Ag2 As2 Ga4 S3 Se1 [C2, monoclinic] was studied in PET-OMat-S (machine-learned potential), where its transverse acoustic velocity vT in polycrystalline form equals 2.273 km/s and its Debye characteristic temperature from elastic data equals 264.5 K.

Within BEEF-vdW, V substituting for Ta (10-fold site) in Ta2Ni3 [P4/nmm] (1 in 16) is found to have a near-Fermi-level density of states (DOS, window half-width ≈ 0.4 eV) of 0.554 states/eV per atom.

Within MACE-MPA-0 (machine-learned potential), the S1 Sc1 Se1 (100) surface [P21, monoclinic] (11.0 Å slab) (remark: doubtful: the cells may differ in a second way, such as a distortion that only some of them made, so their differences needn't come from the stated change) is found to have a surface formation energy of 0.5 J m-2.

A neutral aluminum vacancy in D019 TiAl3 (48-atom cell, Al-rich growth conditions) was studied in DFT-r2SCAN, where its formation energy equals 1.3 eV.

A (100)-cut slab of Hg1 Se2 Zn1 (thickness ≈ 11 Å, indexed as {10-10} in the underlying hexagonal cell, S substituted for the outermost Se) was studied in DFT-r2SCAN, where its E_vac − E_VBM equals 5.9 eV.

Within vdW-DF2, a (001)-cut slab of In1 La1 Zn2 (thickness ≈ 8 Å, indices referred to the ordered cell, Sn substituted for the outermost In) is found to have a near-Fermi-level density of states (DOS, window half-width ≈ 0.2 eV) of 0.392 states/eV per atom.

Within PET-OMat-S (machine-learned potential), a niobium-on-tantalum substitution in As1 Ru5 Ta2 [Pbam, orthorhombic] (substitution level 1/8) is found to have a ΔE_sub of 0.3 eV.

The (110) surface of SbPS4 [C2221] (5.4 Å film) was studied in DFT-HSE06, where its calculated bandgap equals 3.3 eV.

Within DFT-r2SCAN, neutral antisite molybdenum on the zirconium sublattice (site 2 of 2) in Mo1 N2 Zr1 [R-3, rhombohedral] (48-site supercell, all Δμ = 0 relative to the elemental phases) (remark: doubtful: it includes the strain energy of another functional's geometry) is found to have a formation energy of 2.0 eV.

B2 Fe1 Mn1 Sc1 [I-4m2, tetragonal] was studied in DFT-HSE06, where its near-Fermi-level density of states (DOS, window half-width ≈ 0.4 eV) equals 0.359 states/eV per atom, its near-EF spin polarization equals -12.56 % and its maximum local spin moment equals 2.700 Bohr magnetons.

Neutral antisite gallium on the cobalt sublattice in Co3 Ga1 Mg2 [R-3m, rhombohedral] (24-site supercell, all Δμ = 0 relative to the elemental phases) was studied in DFT-PBEsol, where its formation energy equals -0.6 eV.

Within DFT-r2SCAN, a neutral barium vacancy (site 1 of 2) in Ba2 Ni1 Rh1 [R3m, rhombohedral] (28-site supercell, all Δμ = 0 relative to the elemental phases) is found to have a formation energy of 2.6 eV.

the Hf2 Se3 (010) surface [C2/c, monoclinic] (11.1 Å slab) was studied in DFT-r2SCAN, where its near-Fermi-level density of states (DOS, window half-width ≈ 0.2 eV) equals 0.531 states/eV per atom.

Within DFT-r2SCAN, a fluorine-on-chlorine substitution in B1 Cl1 H4 Na2 O4 [P4/nmm, tetragonal] (substitution level 1/4) is found to have a ΔE_sub of -1.3 eV.

Within DFT-HSE06, a (0001)-cut slab of Ca3 Mg4 Y2 (thickness: approx. 10 Å, indexing: ordered cell) is found to have a calculated bandgap of 0.0 eV.

Al1 Fe1 Mn2 Nb2 [Cmcm, orthorhombic] was studied in DFT-r2SCAN, where its bulk modulus B equals 139 GPa.